DFT results

Compound, Symmetry, Method, Result
FeAsTe, P21/c, r²SCAN, field gradient Vzz (Fe) 3.72 ×10²¹ V/m²; field gradient's asymmetry (Fe) 0.76; field gradient Vzz (As) -20.7 ×10²¹ V/m²; field gradient's asymmetry (As) 0.80; quadrupole coupling size (As) 156 MHz; highest NQR line (As) 85.8 MHz
cubic pyrochlore Ca2Nb2O7, -, r²SCAN, bulk over shear modulus 1.54; longitudinal sound speed 8.09 km/s; transverse sound speed 4.77 km/s; mean sound speed 5.29 km/s; Debye temperature 671 K; minimum lattice thermal conductivity 1.8 W/(m K)